La<sub>3</sub>MnPd<sub>12</sub> (P4/mmm) by DFT-r2SCAN -> DOS at E<sub>F</sub> 0.43 per eV per atom
Sc<sub>4</sub>NiRu<sub>2</sub>Zn (R-3m) by DFT-r2SCAN -> DOS at E<sub>F</sub> 0.56 per eV per atom
Ti<sub>3</sub>Fe<sub>2</sub>Co (P-3m1) by DFT-r2SCAN -> DOS at E<sub>F</sub> 0.40 per eV per atom
Cu2SnS3 (Imm2) by DFT-r2SCAN -> DOS at E<sub>F</sub> 0.014 per eV per atom